Simulation summary

We ran HSE06 on monoclinic Cl1 N2 Sr2 (010) [C2/c] (8.1 Å film) and found that its calculated smallest direct gap is 0.800 eV. When a neutral Se-on-Pb antisite (site 2 of 2) in Pb6SSe3Te2 [C2/m] (36-atom cell, from the pure elements) is calculated with PBEsol (remark: doubtful), the energy of formation is 1.69 eV. We ran PBEsol on tetragonal B2 Fe1 Mn2 (101) [P4/mbm] (5.1 Å film) and found that its DOS near EF (about ±0.2 eV) is 0.794 states/eV per atom, its spin polarization around the Fermi energy is 16.24 % and its maximum spin magnetic moment on a single atom is 2.946 Bohr magnetons. We ran MS0 on the (10-10) surface of YIrBi [P-62m] (13.1 Å film) and found that its DOS near EF (about ±0.2 eV) is 0.549 states/eV per atom. When the neutral v_Ge defect (site 4 of 8) in monoclinic Ge4 Sn3 [Cm] (42-atom cell) is calculated with r²SCAN, the average outward breathing displacement of the defect's nearest neighbours is -0.582 Å and the greatest distance moved by any host atom is 2.171 Å. When orthorhombic Cd1 Pb1 Sn1 Te3 (100) [Imm2] (4.4 Å film) is calculated with LDA, the ionization potential (IP) is 4.71 eV. We ran PBEsol on orthorhombic Al2 La1 Si2 [Fmmm] and found that its average volume per atom is 18.8 A^3/atom. When the neutral v_Mo defect in orthorhombic Ge4 Mo1 W1 [Cmmm] (36-atom cell) is calculated with r²SCAN, the average outward breathing displacement of the defect's nearest neighbours is -0.039 Å and the greatest distance moved by any host atom is 0.063 Å. When the (110) surface of Ti3TaIn2 [P4/mmm] (9.3 Å film) is calculated with HSE06, the calculated energy band gap is 0.00 eV. We ran r²SCAN on Fe substituting for Mg in NiAs-type MgTe [P63/mmc] (1 in 36) and found that its total magnetic moment per cell is 4 Bohr magnetons and its maximum spin magnetic moment on a single atom is 3.516 Bohr magnetons. We ran HSE06 on tetragonal Cl6 Mn1 Na1 Tl2 [I4/m] (remark: doubtful) and found that its calculated largest eigenvalue gap in the neighborhood of the Fermi level is 1.878 eV. We ran mBJ on the neutral v_Zn defect (site 3 of 3) in monoclinic Mg1 O6 Zn5 [P2] (24-atom cell) and found that its total magnetic moment per cell is 2 Bohr magnetons and its maximum spin magnetic moment on a single atom is 0.508 Bohr magnetons.